Calculated properties

1. PdTiF6 [R-3, no. 148], transition: Néel: PBE linear response, Monte Carlo Néel point calculated by the linear-response method 47 K